Computed values

r²SCAN+rVV10 predicts that Pd<sub>2</sub>CsSb [Pmmn] has a formation enthalpy of -0.48 eV/atom.

r²SCAN+rVV10 predicts that CaPbI4 [C2/m] has a formation enthalpy of -1.29 eV/atom.